First-principles data

At the PBE0-D3(BJ)//ωB97X-D3(BJ) level, the gas-phase abstraction pathway from SiH(CH$_3$)$_3$ + O to Si(CH$_3$)$_3$ + OH (remark: the same calculation in ωB97M-V missed its lab check on activation energies; a lower saddle may exist) shows a H(TS) − H(separated reactants) at 298 K on the triplet (S = 1) surface of -23.4 kJ mol⁻¹.